Compound	Symmetry	Case	Functional	Remark	Result
Nb5Se4	I4/m, tetragonal	(1 0 1) face, 12.9-Å-thick slab	DFT-PBEsol	-	density of electronic states g(E) within roughly 0.2 eV on either side of the Fermi level 0.625 states/eV per atom
wolframite-type iron(II) molybdate	-	(0 0 1) face, 7.3-Å-thick slab	DFT-PBEsol	-	density of electronic states g(E) within roughly 0.2 eV on either side of the Fermi level 0.285 states/eV per atom; spin polarisation in the vicinity of the Fermi level -99.28 %; maximum spin magnetic moment on a single atom 3.398 Bohr magnetons
NiO2Pt	-	(11-20)-oriented film, thickness: approx. 7 Å, indexing: ordered cell	DFT-PBEsol	not the ground state	density of electronic states g(E) within roughly 0.2 eV on either side of the Fermi level 0.555 states/eV per atom; maximum spin magnetic moment on a single atom 0.964 Bohr magnetons
InLu2Ni2	P4/mbm, tetragonal	-	DFT (r2SCAN)	doubtful	density of electronic states g(E) within roughly 0.2 eV on either side of the Fermi level 0.579 states/eV per atom